Calculated properties

MgB₄(001)/BeO(101̄0) was studied in r2SCAN+rVV10, where its work per unit area to separate the interface into two free surfaces equals 1.48 J m-2, its shortest interatomic distance across the interface equals 2.07 Å and its interface dipole equals 0.305 eV.
tetragonal Cu₂GaBSe₄ [I4̄] was studied in DD-r2SCANH with spin-orbit coupling, where its Eg^dir − Eg (DD-r2SCANH) equals 0.00 eV.
MoC(112̄0)/AlF₃(011̄2), lattice match 2 was studied in r2SCAN+rVV10, where its shortest interatomic distance across the interface equals 2.15 Å and its interface dipole equals -1.13 eV.
YMg(100)/InGaP₂(100) [zincblende (110)] was studied in r2SCAN+rVV10, where its shortest interatomic distance across the interface equals 2.73 Å and its interface dipole equals -1.83 eV.